First-principles data

Compound & Symmetry & Case & Theory & Result \\
\hline
SiO₂ & No. 5 & +0.75% uniaxial strain along [100] & DFT-r2SCAN & strain energy 0.190 meV/atom; uniaxial stress (+ tensile, − compressive) 0.484 GPa \\
SnGe₅N₈ & No. 216 & -0.8% biaxial strain in the (001) plane & r²SCAN+SOC & strain energy 1.501 meV/atom; direction-averaged in-plane stress σ_ip (positive for tension) -2.903 GPa \\
GeC & R-3m & +1.5% biaxial strain in the (10-10) plane & OFR2 & strain energy 6.106 meV/atom; direction-averaged in-plane stress σ_ip (positive for tension) 5.754 GPa \\
ScInN₂ & No. 156 & -4.5% uniaxial strain along [1-100] & DFT (LDA) & strain energy 12.12 meV/atom; uniaxial stress (+ tensile, − compressive) -5.627 GPa \\
Sc₄PSe₃ & No. 221 & +1% biaxial strain in the (111) plane & DFT-PBEsol & strain energy 1.727 meV/atom; direction-averaged in-plane stress σ_ip (positive for tension) 1.430 GPa \\
Sc₃ZnAl₂ & No. 123 & -3% biaxial strain in the (110) plane & MACE-MPA-0 (machine-learned potential) & strain energy 20.65 meV/atom; direction-averaged in-plane stress σ_ip (positive for tension) -6.030 GPa \\
Lu4Ir2AgAuC2 & I4/mmm & +3.38% shear strain between [100] and [001] & MACE-MPA-0 (machine-learned potential) & strain energy 2.373 meV/atom; shear stress τ 1.250 GPa \\
Sr₂Au & No. 58 & +2.4% biaxial strain in the (010) plane, other dimensions held & PET-MAD-S 1.6 (machine-learned potential) & strain energy 6.581 meV/atom; direction-averaged in-plane stress σ_ip (positive for tension) 1.006 GPa \\
InAlN₂ & No. 160 & +0.8% biaxial strain in the (10-10) plane & PET-OMat-S (machine-learned potential) & strain energy 1.595 meV/atom; direction-averaged in-plane stress σ_ip (positive for tension) 2.401 GPa \\
GaAlN2 & R-3m & +2.4% uniaxial strain along [11-20] & PET-OMat-S (machine-learned potential) & strain energy 6.083 meV/atom; uniaxial stress (+ tensile, − compressive) 8.686 GPa \\
NbAsP & No. 12 & +2.4% shear strain between [001] and [010] & N12 & strain energy 3.490 meV/atom; shear stress τ 2.887 GPa \\
SrBi2S6 & P-31m & +2% uniaxial strain along [1-100] & r²SCAN+SOC & strain energy 1.008 meV/atom; uniaxial stress (+ tensile, − compressive) 0.546 GPa \\
In₃Al₃NP₅ & No. 156 & +1.5% uniaxial strain along [1-100], other dimensions held & DFT-PBEsol & strain energy 1.941 meV/atom; uniaxial stress (+ tensile, − compressive) 1.998 GPa \\
TiS₂ & No. 186 & +2.4% biaxial strain in the (0001) plane & rVV10 & strain energy 10.63 meV/atom; direction-averaged in-plane stress σ_ip (positive for tension) 3.501 GPa \\
BeSe & No. 136 & +1% uniaxial strain along [001] & PET-MAD-S 1.6 (machine-learned potential) & strain energy 0.820 meV/atom; uniaxial stress (+ tensile, − compressive) 1.392 GPa \\
MgCu₂SiS₄ & No. 121 & +2.25% biaxial strain in the (001) plane & r²SCAN+D3(BJ) & strain energy 5.531 meV/atom; direction-averaged in-plane stress σ_ip (positive for tension) 2.130 GPa \\